Computed values

crystal; symmetry; theory; result
As2Ga3InN2; #160; r2SCAN; "volumetric mass density 5.832 g/cm3; average nearest-neighbor distance 2.168 angstrom; a 3.638 angstrom; lattice parameter c 37.41 angstrom; average N-site bond length (4 nearest neighbors) 2.134 angstrom"
Nb2Mo4RuPt; Pmmm; r2SCAN; "volumetric mass density 11.29 g/cm3; average nearest-neighbor distance 2.556 angstrom; a 5.022 angstrom; b 5.023 angstrom; lattice parameter c 5.051 angstrom; average Ru-site bond length (12 nearest neighbors) 2.803 angstrom"
Br3Ca3Sb; #221; r2SCAN; "volumetric mass density 3.507 g/cm3; average nearest-neighbor distance 3.055 angstrom; a 6.110 angstrom; average Sb-site bond length (6 nearest neighbors) 3.055 angstrom"
ordered Mg0.6Cd0.4Se; #166; r2SCAN; "volumetric mass density 5.338 g/cm3; average nearest-neighbor distance 2.767 angstrom; a 3.934 angstrom; lattice parameter c 48.22 angstrom; average Cd-site bond length (6 nearest neighbors) 2.827 angstrom"
BaO18Sr5Zr6; #187; HSE06; "volumetric mass density 5.260 g/cm3; average nearest-neighbor distance 2.180 angstrom; a 5.911 angstrom; lattice parameter c 14.72 angstrom; Ba–neighbour distance averaged over the 9 closest atoms 2.951 angstrom; Sr–neighbour distance averaged over the 9 closest atoms 2.877 angstrom"
LaZn; #74; r2SCAN; "volumetric mass density 6.731 g/cm3; average nearest-neighbor distance 2.886 angstrom; a 3.735 angstrom; b 5.064 angstrom; lattice parameter c 10.66 angstrom; average Zn-site bond length (2 nearest neighbors) 2.555 angstrom"
K2O3Te; #9; PBEsol; "volumetric mass density 3.599 g/cm3; average nearest-neighbor distance 2.157 angstrom; a 6.287 angstrom; b 11.70 angstrom; lattice parameter c 6.604 angstrom; β (conventional cell) 105.4 degrees"
Al5N2P2Sb; #8; r2SCAN; "volumetric mass density 3.418 g/cm3; average nearest-neighbor distance 2.083 angstrom; a 19.15 angstrom; b 3.571 angstrom; lattice parameter c 5.108 angstrom; β (conventional cell) 105.4 degrees"